Computed values

r²SCAN gives a pair made of Be incorporated on the B sublattice and Si incorporated on the B sublattice in BN (F-43m) (charge state 0) an avg. Bader charge (2 B sites, 3.4 Å from defect center) of 2.20 e, a q_Bader(B) for one atom 3.5 Å from the defect center of 2.20 e and a q_Bader(B) for one atom 3.8 Å from the defect center of 2.20 e.